First-principles data

Task: estimate the r2SCAN result for Si: the Si(001) surface with 1 F added and 3 Si removed, structure 972ea4.
Answer: ΔE vs. initial structure -0.26 eV